Relaxed structures from a DFT study of Ar at the Σ5 (210)[001] symmetric tilt grain boundary in bcc Mo

They can include metastable forms and reference structures, such as a clean host or a free molecule. Learned potentials proposed many of the starting structures, and made any amorphous part.

A slab (1 Ar and 146 Mo atoms), relaxed in r2SCAN with the first 21 atoms held:
147
Lattice="12.6031 0 0 0 7.0453 0 0 0 38.36" pbc="T T F"
Mo 2.376 6.385 17.696
Mo 5.518 6.445 17.735
Mo 8.611 6.407 17.716
Mo 11.773 6.369 17.674
Mo 0.765 4.234 18.107
Mo 3.894 4.19 18.112
Mo 7.087 4.167 18.13
Mo 10.257 4.192 18.113
Mo 11.947 1.785 18.876
Mo 1.913 1.766 19.008
Mo 9.458 1.677 19.153
Mo 4.397 1.759 19.28
Mo 6.964 1.787 19.431
Mo 2.398 4.194 20.187
Mo 5.528 4.236 20.19
Mo 8.638 4.195 20.188
Mo 11.805 4.174 20.171
Mo 0.776 6.447 20.563
Mo 3.915 6.391 20.597
Mo 7.118 6.372 20.633
Mo 10.282 6.41 20.575
Mo 5.482 4.864 6.501
Mo 8.651 4.862 6.497
Mo 0.768 2.693 7.139
Mo 3.972 2.866 7.113
Mo 7.068 2.871 7.06
Mo 10.162 2.869 7.109
Mo 2.329 0.793 7.703
Mo 5.486 0.787 7.721
Mo 8.65 0.786 7.716
Mo 11.81 0.794 7.7
Mo 7.067 5.639 8.32
Mo 3.933 5.658 8.335
Mo 10.203 5.66 8.33
Mo 0.768 5.75 8.42
Mo 2.341 3.554 9.048
Mo 11.796 3.555 9.044
Mo 5.494 3.531 9.12
Mo 8.642 3.53 9.116
Mo 0.768 1.429 9.794
Mo 3.904 1.417 9.778
Mo 7.067 1.399 9.782
Mo 10.232 1.417 9.771
Mo 2.332 6.35 10.459
Mo 5.479 6.35 10.503
Mo 8.656 6.35 10.497
Mo 11.806 6.351 10.455
Mo 0.768 4.241 11.176
Mo 3.912 4.249 11.189
Mo 10.225 4.25 11.18
Mo 7.067 4.251 11.216
Mo 2.347 2.129 11.891
Mo 5.497 2.129 11.915
Mo 8.637 2.128 11.91
Mo 11.792 2.128 11.886
Mo 0.77 0.018 12.575
Mo 3.926 0.022 12.603
Mo 7.066 0.027 12.628
Mo 10.209 0.021 12.59
Mo 2.347 4.964 13.306
Mo 5.496 4.954 13.329
Mo 8.637 4.955 13.322
Mo 11.793 4.965 13.296
Mo 0.768 2.857 13.96
Mo 3.921 2.855 13.999
Mo 7.067 2.851 14.026
Mo 10.214 2.857 13.978
Mo 2.351 0.713 14.714
Mo 5.496 0.711 14.736
Mo 8.633 0.708 14.724
Mo 11.792 0.713 14.699
Mo 0.769 5.675 15.411
Mo 3.923 5.681 15.441
Mo 10.214 5.675 15.427
Mo 7.066 5.686 15.47
Mo 5.486 3.545 16.111
Mo 8.66 3.547 16.102
Mo 2.324 3.555 16.085
Mo 11.808 3.551 16.071
Mo 0.764 1.407 16.666
Mo 10.239 1.411 16.7
Mo 3.874 1.421 16.77
Mo 7.082 1.432 16.865
Mo 11.807 1.436 21.444
Mo 2.417 1.423 21.524
Mo 5.528 1.41 21.633
Mo 8.655 1.415 21.605
Mo 0.802 3.543 22.18
Mo 3.967 3.557 22.212
Mo 7.088 3.55 22.226
Mo 10.234 3.552 22.196
Mo 11.829 5.688 22.836
Mo 2.368 5.683 22.859
Mo 5.521 5.678 22.888
Mo 8.68 5.679 22.877
Mo 0.795 0.712 23.564
Mo 3.939 0.713 23.582
Mo 7.102 0.715 23.604
Mo 10.263 0.711 23.569
Mo 2.37 2.857 24.297
Mo 5.522 2.864 24.341
Mo 8.68 2.86 24.327
Mo 11.829 2.856 24.279
Mo 0.795 4.949 24.96
Mo 3.942 4.965 24.993
Mo 7.101 4.963 24.992
Mo 10.257 4.96 24.982
Mo 2.364 0.03 25.696
Mo 5.521 0.028 25.722
Mo 8.683 0.026 25.715
Mo 11.832 0.03 25.681
Mo 0.797 2.136 26.388
Mo 3.942 2.125 26.401
Mo 7.101 2.134 26.417
Mo 10.257 2.124 26.395
Mo 2.371 4.257 27.1
Mo 5.529 4.256 27.124
Mo 8.672 4.255 27.118
Mo 11.826 4.255 27.093
Mo 0.796 6.348 27.773
Mo 7.101 6.348 27.823
Mo 3.957 6.354 27.829
Mo 10.242 6.352 27.822
Mo 2.375 1.41 28.536
Mo 5.535 1.428 28.535
Mo 8.667 1.427 28.53
Mo 11.823 1.409 28.531
Mo 0.798 3.537 29.183
Mo 3.95 3.529 29.196
Mo 10.249 3.529 29.191
Mo 7.1 3.571 29.245
Mo 2.377 5.657 29.977
Mo 5.525 5.703 29.956
Mo 8.674 5.702 29.952
Mo 11.822 5.654 29.974
Mo 0.798 0.775 30.57
Mo 3.968 0.805 30.61
Mo 7.1 0.77 30.576
Mo 10.231 0.805 30.604
Mo 5.473 2.875 31.192
Mo 8.727 2.873 31.189
Mo 2.349 2.886 31.275
Mo 11.849 2.884 31.273
Mo 3.917 4.893 31.798
Mo 10.282 4.893 31.794
Mo 0.796 4.766 31.882
Ar 0.784 5.796 34.586

A slab (1 Ar and 146 Mo atoms), relaxed in r2SCAN with the first 21 atoms held:
147
Lattice="12.6031 0 0 0 7.0453 0 0 0 38.36" pbc="T T F"
Mo 2.376 6.385 17.696
Mo 5.518 6.445 17.735
Mo 8.611 6.407 17.716
Mo 11.773 6.369 17.674
Mo 0.765 4.234 18.107
Mo 3.894 4.19 18.112
Mo 7.087 4.167 18.13
Mo 10.257 4.192 18.113
Mo 11.947 1.785 18.876
Mo 1.913 1.766 19.008
Mo 9.458 1.677 19.153
Mo 4.397 1.759 19.28
Mo 6.964 1.787 19.431
Mo 2.398 4.194 20.187
Mo 5.528 4.236 20.19
Mo 8.638 4.195 20.188
Mo 11.805 4.174 20.171
Mo 0.776 6.447 20.563
Mo 3.915 6.391 20.597
Mo 7.118 6.372 20.633
Mo 10.282 6.41 20.575
Ar 0.762 3.865 4.451
Mo 5.484 4.862 6.502
Mo 8.649 4.86 6.498
Mo 0.768 2.69 7.117
Mo 3.976 2.863 7.116
Mo 7.067 2.872 7.058
Mo 10.158 2.866 7.112
Mo 2.327 0.793 7.7
Mo 5.486 0.785 7.723
Mo 8.651 0.785 7.718
Mo 11.812 0.795 7.697
Mo 7.067 5.639 8.322
Mo 3.933 5.658 8.335
Mo 10.204 5.659 8.331
Mo 0.767 5.754 8.42
Mo 2.339 3.553 9.044
Mo 11.798 3.555 9.04
Mo 5.493 3.531 9.121
Mo 8.643 3.531 9.117
Mo 0.768 1.431 9.793
Mo 3.903 1.417 9.779
Mo 7.067 1.399 9.783
Mo 10.233 1.418 9.772
Mo 2.332 6.35 10.459
Mo 5.479 6.35 10.504
Mo 8.656 6.35 10.498
Mo 11.806 6.351 10.455
Mo 0.768 4.24 11.174
Mo 3.911 4.249 11.189
Mo 10.225 4.25 11.18
Mo 7.067 4.251 11.217
Mo 2.347 2.129 11.891
Mo 5.497 2.129 11.915
Mo 8.637 2.128 11.91
Mo 11.792 2.128 11.885
Mo 0.77 0.018 12.574
Mo 3.926 0.021 12.604
Mo 7.066 0.027 12.629
Mo 10.209 0.021 12.591
Mo 2.346 4.964 13.305
Mo 5.496 4.954 13.329
Mo 8.637 4.955 13.322
Mo 11.793 4.965 13.295
Mo 0.768 2.858 13.96
Mo 3.921 2.855 13.998
Mo 7.067 2.85 14.027
Mo 10.214 2.857 13.978
Mo 2.351 0.713 14.714
Mo 5.496 0.711 14.736
Mo 8.633 0.708 14.724
Mo 11.792 0.713 14.699
Mo 0.769 5.676 15.411
Mo 3.923 5.681 15.441
Mo 10.214 5.675 15.427
Mo 7.066 5.685 15.47
Mo 5.486 3.545 16.111
Mo 8.66 3.547 16.103
Mo 2.324 3.555 16.085
Mo 11.808 3.551 16.071
Mo 0.764 1.407 16.666
Mo 10.239 1.412 16.7
Mo 3.874 1.421 16.77
Mo 7.082 1.432 16.866
Mo 11.807 1.435 21.444
Mo 2.417 1.423 21.524
Mo 5.528 1.409 21.633
Mo 8.655 1.415 21.605
Mo 0.802 3.542 22.18
Mo 7.088 3.55 22.226
Mo 3.967 3.557 22.212
Mo 10.234 3.552 22.196
Mo 11.829 5.687 22.836
Mo 2.368 5.683 22.859
Mo 5.521 5.677 22.888
Mo 8.68 5.678 22.877
Mo 0.795 0.711 23.564
Mo 3.939 0.712 23.582
Mo 7.102 0.715 23.604
Mo 10.263 0.71 23.569
Mo 2.369 2.856 24.297
Mo 5.522 2.864 24.341
Mo 8.68 2.86 24.327
Mo 11.828 2.855 24.279
Mo 0.795 4.948 24.959
Mo 3.942 4.964 24.992
Mo 7.101 4.963 24.993
Mo 10.257 4.959 24.981
Mo 2.364 0.029 25.695
Mo 5.521 0.027 25.722
Mo 8.683 0.025 25.715
Mo 11.832 0.029 25.681
Mo 0.797 2.135 26.387
Mo 3.942 2.124 26.401
Mo 7.101 2.133 26.417
Mo 10.257 2.123 26.395
Mo 2.371 4.255 27.1
Mo 5.529 4.255 27.125
Mo 8.672 4.254 27.118
Mo 11.826 4.253 27.092
Mo 0.796 6.348 27.771
Mo 7.101 6.346 27.824
Mo 3.958 6.352 27.829
Mo 10.241 6.351 27.822
Mo 2.376 1.409 28.536
Mo 5.536 1.426 28.535
Mo 8.666 1.425 28.53
Mo 11.822 1.408 28.531
Mo 0.798 3.533 29.183
Mo 3.951 3.528 29.197
Mo 10.248 3.527 29.192
Mo 7.1 3.57 29.246
Mo 2.379 5.657 29.972
Mo 5.527 5.7 29.957
Mo 8.673 5.699 29.953
Mo 11.82 5.655 29.968
Mo 0.798 0.771 30.572
Mo 3.967 0.805 30.61
Mo 7.1 0.768 30.575
Mo 10.231 0.805 30.605
Mo 5.474 2.874 31.192
Mo 8.726 2.873 31.19
Mo 2.351 2.885 31.272
Mo 11.846 2.883 31.269
Mo 3.91 4.893 31.801
Mo 10.29 4.894 31.797
Mo 0.795 4.777 31.854

A slab (1 Ar and 145 Mo atoms), relaxed in r2SCAN with the first 21 atoms held:
146
Lattice="12.6031 0 0 0 7.0453 0 0 0 38.36" pbc="T T F"
Mo 2.376 6.385 17.696
Mo 5.518 6.445 17.735
Mo 8.611 6.407 17.716
Mo 11.773 6.369 17.674
Mo 0.765 4.234 18.107
Mo 3.894 4.19 18.112
Mo 7.087 4.167 18.13
Mo 10.257 4.192 18.113
Mo 11.947 1.785 18.876
Mo 1.913 1.766 19.008
Mo 9.458 1.677 19.153
Mo 4.397 1.759 19.28
Mo 6.964 1.787 19.431
Mo 2.398 4.194 20.187
Mo 5.528 4.236 20.19
Mo 8.638 4.195 20.188
Mo 11.805 4.174 20.171
Mo 0.776 6.447 20.563
Mo 3.915 6.391 20.597
Mo 7.118 6.372 20.633
Mo 10.282 6.41 20.575
Ar 10.22 3.878 4.45
Mo 5.493 4.85 6.523
Mo 10.199 2.707 7.137
Mo 3.955 2.845 7.117
Mo 7.027 2.838 7.121
Mo 0.791 2.711 7.159
Mo 2.335 0.763 7.729
Mo 5.492 0.829 7.702
Mo 8.65 0.766 7.733
Mo 11.79 0.807 7.701
Mo 3.942 5.636 8.332
Mo 7.045 5.632 8.334
Mo 0.787 5.736 8.41
Mo 10.197 5.74 8.416
Mo 11.791 3.549 9.025
Mo 5.494 3.534 9.129
Mo 2.334 3.56 9.052
Mo 8.651 3.558 9.054
Mo 0.758 1.423 9.8
Mo 3.908 1.412 9.787
Mo 7.079 1.411 9.793
Mo 10.223 1.424 9.805
Mo 11.792 6.35 10.443
Mo 8.651 6.349 10.485
Mo 2.333 6.351 10.478
Mo 5.494 6.351 10.47
Mo 0.761 4.239 11.174
Mo 3.912 4.246 11.2
Mo 7.075 4.245 11.207
Mo 10.22 4.237 11.18
Mo 2.347 2.136 11.894
Mo 5.494 2.124 11.917
Mo 8.638 2.134 11.902
Mo 11.792 2.126 11.892
Mo 0.772 0.015 12.583
Mo 3.923 0.021 12.61
Mo 7.067 0.021 12.627
Mo 10.208 0.014 12.591
Mo 2.346 4.963 13.308
Mo 5.495 4.961 13.316
Mo 8.638 4.957 13.32
Mo 11.792 4.968 13.288
Mo 0.769 2.857 13.964
Mo 3.92 2.854 14.005
Mo 7.066 2.853 14.026
Mo 10.213 2.854 13.981
Mo 2.35 0.713 14.708
Mo 5.496 0.711 14.735
Mo 8.631 0.711 14.723
Mo 11.792 0.713 14.703
Mo 0.769 5.673 15.416
Mo 3.922 5.681 15.447
Mo 10.214 5.675 15.427
Mo 7.065 5.687 15.474
Mo 5.487 3.549 16.104
Mo 8.659 3.547 16.102
Mo 2.324 3.553 16.083
Mo 11.807 3.552 16.068
Mo 0.765 1.405 16.67
Mo 10.238 1.411 16.701
Mo 3.876 1.42 16.773
Mo 7.081 1.435 16.866
Mo 11.807 1.435 21.444
Mo 2.417 1.422 21.523
Mo 5.528 1.409 21.633
Mo 8.655 1.415 21.605
Mo 0.802 3.542 22.181
Mo 7.088 3.55 22.226
Mo 3.967 3.556 22.212
Mo 10.234 3.551 22.196
Mo 11.829 5.687 22.835
Mo 2.368 5.682 22.859
Mo 5.521 5.677 22.888
Mo 8.68 5.678 22.877
Mo 0.795 0.711 23.564
Mo 3.939 0.712 23.582
Mo 7.102 0.715 23.604
Mo 10.263 0.71 23.569
Mo 2.369 2.856 24.297
Mo 5.522 2.864 24.341
Mo 8.679 2.86 24.326
Mo 11.828 2.855 24.279
Mo 0.795 4.948 24.959
Mo 3.942 4.964 24.992
Mo 7.101 4.963 24.993
Mo 10.257 4.959 24.982
Mo 2.364 0.029 25.695
Mo 5.521 0.027 25.722
Mo 8.682 0.025 25.714
Mo 11.832 0.029 25.68
Mo 0.796 2.135 26.387
Mo 3.941 2.124 26.401
Mo 7.101 2.133 26.417
Mo 10.257 2.123 26.395
Mo 2.371 4.255 27.1
Mo 5.529 4.255 27.125
Mo 8.672 4.254 27.118
Mo 11.826 4.253 27.092
Mo 0.796 6.348 27.771
Mo 7.1 6.346 27.824
Mo 3.957 6.352 27.829
Mo 10.241 6.351 27.822
Mo 2.375 1.409 28.536
Mo 5.535 1.426 28.535
Mo 8.666 1.425 28.53
Mo 11.822 1.408 28.531
Mo 0.798 3.533 29.182
Mo 3.95 3.528 29.197
Mo 10.248 3.527 29.192
Mo 7.1 3.57 29.246
Mo 2.378 5.657 29.972
Mo 5.527 5.7 29.957
Mo 8.673 5.699 29.953
Mo 11.82 5.655 29.968
Mo 0.797 0.771 30.572
Mo 3.967 0.805 30.61
Mo 7.099 0.768 30.575
Mo 10.231 0.804 30.604
Mo 5.474 2.874 31.192
Mo 8.726 2.873 31.189
Mo 2.351 2.885 31.272
Mo 11.846 2.883 31.269
Mo 3.909 4.893 31.801
Mo 10.29 4.894 31.797
Mo 0.795 4.777 31.854

A slab (1 Ar and 145 Mo atoms), relaxed in r2SCAN with the first 21 atoms held:
146
Lattice="12.6031 0 0 0 7.0453 0 0 0 38.36" pbc="T T F"
Mo 2.376 6.385 17.696
Mo 5.518 6.445 17.735
Mo 8.611 6.407 17.716
Mo 11.773 6.369 17.674
Mo 0.765 4.234 18.107
Mo 3.894 4.19 18.112
Mo 7.087 4.167 18.13
Mo 10.257 4.192 18.113
Mo 11.947 1.785 18.876
Mo 1.913 1.766 19.008
Mo 9.458 1.677 19.153
Mo 4.397 1.759 19.28
Mo 6.964 1.787 19.431
Mo 2.398 4.194 20.187
Mo 5.528 4.236 20.19
Mo 8.638 4.195 20.188
Mo 11.805 4.174 20.171
Mo 0.776 6.447 20.563
Mo 3.915 6.391 20.597
Mo 7.118 6.372 20.633
Mo 10.282 6.41 20.575
Mo 5.481 4.863 6.501
Mo 8.65 4.861 6.497
Mo 0.768 2.693 7.139
Mo 3.972 2.865 7.113
Mo 7.067 2.87 7.06
Mo 10.162 2.868 7.109
Mo 2.328 0.792 7.703
Mo 5.486 0.787 7.721
Mo 8.65 0.786 7.717
Mo 11.809 0.793 7.7
Mo 7.067 5.638 8.32
Mo 3.933 5.657 8.335
Mo 10.203 5.659 8.33
Mo 0.767 5.75 8.42
Mo 2.341 3.553 9.048
Mo 11.796 3.554 9.044
Mo 5.493 3.53 9.12
Mo 8.642 3.53 9.116
Mo 0.767 1.428 9.794
Mo 3.904 1.416 9.778
Mo 7.067 1.398 9.782
Mo 10.232 1.417 9.771
Mo 2.331 6.349 10.459
Mo 5.479 6.35 10.503
Mo 8.656 6.35 10.497
Mo 11.806 6.35 10.455
Mo 0.767 4.24 11.177
Mo 3.912 4.248 11.189
Mo 10.224 4.249 11.18
Mo 7.067 4.25 11.216
Mo 2.347 2.128 11.891
Mo 5.497 2.128 11.915
Mo 8.637 2.128 11.91
Mo 11.792 2.127 11.886
Mo 0.77 0.018 12.575
Mo 3.926 0.021 12.604
Mo 7.065 0.026 12.629
Mo 10.208 0.02 12.59
Mo 2.346 4.964 13.306
Mo 5.496 4.954 13.329
Mo 8.637 4.955 13.322
Mo 11.793 4.964 13.296
Mo 0.768 2.857 13.96
Mo 3.921 2.855 13.999
Mo 7.067 2.85 14.027
Mo 10.214 2.856 13.978
Mo 2.351 0.713 14.714
Mo 5.496 0.71 14.736
Mo 8.633 0.708 14.724
Mo 11.792 0.712 14.699
Mo 0.769 5.675 15.411
Mo 3.923 5.68 15.441
Mo 10.214 5.675 15.427
Mo 7.066 5.685 15.47
Mo 5.486 3.544 16.111
Mo 8.659 3.546 16.102
Mo 2.324 3.554 16.085
Mo 11.808 3.55 16.071
Mo 0.764 1.406 16.666
Mo 10.239 1.411 16.7
Mo 3.875 1.42 16.77
Mo 7.082 1.432 16.865
Mo 11.808 1.437 21.442
Mo 2.416 1.421 21.52
Mo 5.528 1.408 21.63
Mo 8.656 1.414 21.605
Mo 0.8 3.546 22.187
Mo 3.967 3.555 22.214
Mo 7.089 3.552 22.23
Mo 10.234 3.553 22.196
Mo 11.829 5.688 22.832
Mo 2.368 5.682 22.855
Mo 5.521 5.675 22.884
Mo 8.679 5.679 22.878
Mo 0.794 0.713 23.562
Mo 3.94 0.713 23.587
Mo 7.101 0.715 23.602
Mo 10.262 0.712 23.57
Mo 2.37 2.854 24.291
Mo 5.522 2.863 24.338
Mo 8.679 2.856 24.324
Mo 11.828 2.856 24.28
Mo 0.795 4.957 24.969
Mo 3.942 4.963 24.988
Mo 7.101 4.966 25.005
Mo 10.255 4.961 24.982
Mo 2.366 0.029 25.686
Mo 5.518 0.024 25.717
Mo 8.684 0.019 25.717
Mo 11.83 0.024 25.68
Mo 0.799 2.131 26.383
Mo 3.941 2.131 26.395
Mo 7.1 2.13 26.414
Mo 10.254 2.13 26.401
Mo 8.678 4.241 27.119
Mo 11.818 4.249 27.102
Mo 2.37 4.254 27.09
Mo 5.533 4.252 27.127
Mo 10.24 6.349 27.832
Mo 0.78 6.353 27.794
Mo 3.962 6.354 27.81
Mo 7.113 6.352 27.844
Mo 2.371 1.402 28.522
Mo 5.541 1.42 28.533
Mo 8.678 1.431 28.5
Mo 11.81 1.418 28.514
Mo 0.797 3.533 29.177
Mo 3.947 3.533 29.188
Mo 10.247 3.554 29.248
Mo 7.104 3.557 29.26
Mo 8.677 5.753 29.875
Mo 2.371 5.643 29.981
Mo 5.509 5.663 29.973
Mo 11.839 5.657 29.96
Mo 0.79 0.788 30.576
Mo 3.955 0.787 30.587
Mo 7.117 0.796 30.602
Mo 10.235 0.794 30.591
Mo 8.679 2.692 31.179
Mo 2.37 2.876 31.243
Mo 5.464 2.869 31.19
Mo 11.882 2.862 31.182
Mo 0.782 4.862 31.796
Mo 3.952 4.861 31.805
Ar 8.678 3.873 33.846

A slab (1 Ar and 146 Mo atoms), relaxed in r2SCAN with the first 21 atoms held:
147
Lattice="12.6031 0 0 0 7.0453 0 0 0 38.36" pbc="T T F"
Mo 2.376 6.385 17.696
Mo 5.518 6.445 17.735
Mo 8.611 6.407 17.716
Mo 11.773 6.369 17.674
Mo 0.765 4.234 18.107
Mo 3.894 4.19 18.112
Mo 7.087 4.167 18.13
Mo 10.257 4.192 18.113
Mo 11.947 1.785 18.876
Mo 1.913 1.766 19.008
Mo 9.458 1.677 19.153
Mo 4.397 1.759 19.28
Mo 6.964 1.787 19.431
Mo 2.398 4.194 20.187
Mo 5.528 4.236 20.19
Mo 8.638 4.195 20.188
Mo 11.805 4.174 20.171
Mo 0.776 6.447 20.563
Mo 3.915 6.391 20.597
Mo 7.118 6.372 20.633
Mo 10.282 6.41 20.575
Mo 5.481 4.864 6.501
Mo 8.651 4.862 6.497
Mo 0.768 2.693 7.139
Mo 3.972 2.866 7.113
Mo 7.067 2.87 7.06
Mo 10.162 2.868 7.109
Mo 2.329 0.793 7.703
Mo 5.486 0.787 7.721
Mo 8.65 0.786 7.717
Mo 11.809 0.794 7.7
Mo 7.067 5.639 8.32
Mo 3.933 5.658 8.335
Mo 10.203 5.659 8.33
Mo 0.767 5.75 8.42
Mo 2.341 3.553 9.048
Mo 11.796 3.555 9.044
Mo 5.494 3.531 9.12
Mo 8.642 3.53 9.116
Mo 0.767 1.428 9.794
Mo 3.904 1.417 9.778
Mo 7.067 1.399 9.782
Mo 10.232 1.417 9.771
Mo 2.331 6.35 10.46
Mo 5.479 6.35 10.503
Mo 8.656 6.35 10.497
Mo 11.806 6.35 10.455
Mo 0.767 4.241 11.176
Mo 3.912 4.249 11.189
Mo 10.224 4.249 11.18
Mo 7.067 4.251 11.216
Mo 2.347 2.129 11.891
Mo 5.497 2.129 11.915
Mo 8.637 2.128 11.91
Mo 11.792 2.128 11.886
Mo 0.77 0.018 12.575
Mo 3.926 0.021 12.603
Mo 7.066 0.027 12.628
Mo 10.208 0.021 12.59
Mo 2.347 4.964 13.306
Mo 5.496 4.954 13.329
Mo 8.637 4.955 13.322
Mo 11.793 4.964 13.296
Mo 0.768 2.857 13.96
Mo 3.921 2.855 13.999
Mo 7.067 2.85 14.027
Mo 10.214 2.857 13.978
Mo 2.351 0.713 14.714
Mo 5.496 0.711 14.736
Mo 8.633 0.708 14.724
Mo 11.792 0.713 14.699
Mo 0.769 5.675 15.411
Mo 3.923 5.681 15.441
Mo 10.214 5.675 15.427
Mo 7.065 5.685 15.47
Mo 5.486 3.545 16.111
Mo 8.659 3.547 16.102
Mo 2.324 3.555 16.085
Mo 11.808 3.551 16.071
Mo 0.764 1.407 16.666
Mo 10.239 1.411 16.7
Mo 3.874 1.421 16.77
Mo 7.082 1.432 16.865
Mo 11.807 1.435 21.444
Mo 2.417 1.423 21.524
Mo 5.528 1.41 21.633
Mo 8.655 1.415 21.605
Mo 0.802 3.543 22.18
Mo 7.087 3.55 22.226
Mo 3.967 3.557 22.212
Mo 10.233 3.552 22.195
Mo 11.828 5.687 22.836
Mo 2.367 5.683 22.859
Mo 5.521 5.677 22.888
Mo 8.679 5.678 22.877
Mo 0.794 0.712 23.564
Mo 3.938 0.712 23.582
Mo 7.101 0.715 23.604
Mo 10.262 0.71 23.569
Mo 2.368 2.857 24.297
Mo 5.521 2.864 24.341
Mo 8.678 2.86 24.327
Mo 11.827 2.855 24.279
Mo 0.794 4.948 24.96
Mo 3.941 4.964 24.992
Mo 7.1 4.963 24.993
Mo 10.256 4.96 24.981
Mo 2.362 0.029 25.696
Mo 5.519 0.027 25.722
Mo 8.681 0.026 25.715
Mo 11.83 0.03 25.681
Mo 0.795 2.135 26.387
Mo 3.94 2.124 26.4
Mo 7.099 2.133 26.416
Mo 10.255 2.124 26.394
Mo 2.369 4.255 27.1
Mo 5.527 4.255 27.124
Mo 8.67 4.254 27.118
Mo 11.824 4.254 27.092
Mo 0.796 6.348 27.773
Mo 7.098 6.347 27.823
Mo 3.955 6.351 27.83
Mo 10.239 6.351 27.821
Mo 2.374 1.409 28.537
Mo 5.533 1.425 28.535
Mo 8.663 1.426 28.53
Mo 11.821 1.409 28.531
Mo 0.797 3.535 29.182
Mo 3.947 3.53 29.193
Mo 10.246 3.527 29.191
Mo 7.098 3.571 29.244
Mo 2.377 5.656 29.979
Mo 5.524 5.697 29.962
Mo 8.671 5.7 29.954
Mo 11.818 5.657 29.967
Mo 0.793 0.77 30.57
Mo 3.961 0.808 30.604
Mo 7.1 0.767 30.573
Mo 10.229 0.805 30.606
Mo 5.469 2.875 31.192
Mo 8.722 2.874 31.189
Mo 2.353 2.888 31.276
Mo 11.845 2.881 31.268
Mo 0.789 4.781 31.85
Mo 3.924 4.866 31.825
Mo 10.285 4.896 31.795
Ar 4.347 5.865 34.484
